Calculated properties

r²SCAN predicts that the (001) surface of MoRuB4 [Pmmn] has a surface formation energy of 3.00 J m-2. r2SCAN+D4 predicts that the (130) face of zirconium tritelluride [Cmcm, No. 63] (remark: perhaps lowered by a distortion) has a surface formation energy of 0.13 J m-2.